Crystal	Space group	Functional	Formation energy [eV/atom]
Ag$_{4}$VO$_{4}$Cl	P4/nmm	r2SCAN meta-GGA	-1.01
KCuF$_{4}$	Cmcm	r2SCAN meta-GGA	-2.20
Ag2SnTe2Se	Cm	HSE06 hybrid DFT	-0.26
NiBe$_{2}$Al	Fm-3m	DFT (PBE)	-0.22
RbDySe$_{2}$	R-3m	r2SCAN meta-GGA	-2.03
CaNi$_{3}$Mn$_{4}$O$_{8}$	R-3m	r2SCAN meta-GGA	-1.74
KLiCdS2	I-4m2	r²SCAN+rVV10	-1.22
RbAlSiS4	I-4	r2SCAN meta-GGA	-1.25
KTiAs	P4/nmm	r²SCAN+rVV10	-0.70
Ba$_{7}$O$_{4}$I$_{6}$	C2/m	r²SCAN+rVV10	-2.45
LuLi₆Sb₃	R3̄m, rhombohedral	r²SCAN+rVV10	-0.83
LiLaReO$_{5}$	C2/c	r2SCAN meta-GGA	-2.52
Mn2GeSe4	Pnma	r2SCAN meta-GGA	-0.67
ordered Cs$_{1.5}$K$_{0.5}$O	R-3m	HSE06 hybrid DFT	-0.92
LaNiAsO	P4/nmm	r2SCAN meta-GGA	-2.05
Ca8Zr7TiF48	Fm-3m	PBE0	-4.02